DFT results

We ran PET-OMAD-S+D3(BJ) (machine-learned potential) on Ag2InGaSe2Te2 in C2 (+1% biaxial strain in the (001) plane) (remark: without LO-TO splitting) and found that its highest-frequency Γ mode without LO–TO splitting is 226 cm^-1.
When Y₆Ge₃Se₂S in C2/m, #12 ((001) biaxial strain, ε = +1.5%) is calculated with SevenNet-l3i5 (machine-learned potential) (remark: without LO-TO splitting), the highest-frequency Γ mode without LO–TO splitting is 192 cm^-1.
When Sc2AlIn in Fm-3m is calculated with SevenNet-0 (machine-learned potential) (remark: without LO-TO splitting), the highest-frequency Γ mode without LO–TO splitting is 164 cm^-1.
We ran GFN1-xTB (tight binding) on Zr₃SSe₅ in P3m1, #156 (remark: doubtful: it relaxed to a cell whose proportions differ from the given one's by over 8%; without LO-TO splitting) and found that its highest-frequency Γ mode without LO–TO splitting is 254 cm^-1.
We ran HSE06 on CsRbHCl in R3m (+1.6% biaxial strain in the (0001) plane) (remark: without LO-TO splitting) and found that its highest-frequency Γ mode without LO–TO splitting is 527 cm^-1.
When Sn₄MgSe₅ in R3̄m, #166 ((0001) biaxial strain, ε = +1%) is calculated with PBEsol (remark: without LO-TO splitting), the highest-frequency Γ mode without LO–TO splitting is 222 cm^-1.
When TiGeO₄ in I4̄m2, #119 (-3.6% (110) biaxial strain, out-of-plane dimension fixed) is calculated with SG4 (remark: without LO-TO splitting), the highest-frequency Γ mode without LO–TO splitting is 826 cm^-1.
When delta-Al3Ni2 in P-3m1 (-2% uniaxial strain along [11-20]) is calculated with HSE06 (remark: without LO-TO splitting), the highest-frequency Γ mode without LO–TO splitting is 383 cm^-1.